{"compound": "antifluorite Na2Te(111)/c-BN(111)B heterointerface, lattice match 2", "method": "r2SCAN+rVV10 with HSE06 band edges", "valence offset (film less substrate) [eV]": -0.663, "conduction offset (film less substrate) [eV]": -3.74}
{"compound": "V2WCo intermetallic", "space_group": "P4/mmm", "system": "partner: MgO(001)", "method": "r2SCAN+rVV10", "work of adhesion to MgO(001) by r2SCAN+rVV10 [J/m²]": 2.60, "wetting ratio with MgO(001) by r2SCAN+rVV10": 0.41}
{"compound": "Na4TeO5", "space_group": "P-1", "method": "DFT (r2SCAN)", "theoretical band gap [eV]": 2.94}
{"compound": "In2Se3-oct on BiTeBr", "method": "r2SCAN+rVV10", "binding energy [meV/Å²]": 10.7, "spacing [Å]": 3.43, "interface dipole [eV]": 0.0442}
{"compound": "double perovskite Ca3WO6(010)/tetragonal CuInS2(110) heterointerface", "method": "r2SCAN+rVV10 with HSE06 band edges", "valence offset (film less substrate) [eV]": -2.49, "conduction offset (film less substrate) [eV]": 0.937}
{"compound": "antifluorite Na2Te(111) grown on cubic PbTe(111)", "method": "r2SCAN+rVV10", "work of separation [J/m²]": 0.451, "shortest distance across [Å]": 3.05, "interface dipole [eV]": -0.643}
{"compound": "AlN/InAlN (25% In), (0001) orientation, at the in-plane lattice constant of GaN", "method": "HSE06+SOC", "electron barrier from the first layer into the second [eV]": -1.25, "theoretical first layer's gap [eV]": 5.08, "theoretical second layer's gap [eV]": 3.57}
{"compound": "rutile RuO2(100) contact to rhombohedral Ba2BiSbO6(10-14)", "method": "r2SCAN+rVV10 with HSE06 band edges", "remark": "this method failed a lab check: a barrier's change between two metals on one substrate", "electron barrier [eV]": 1.61, "hole barrier [eV]": 1.10}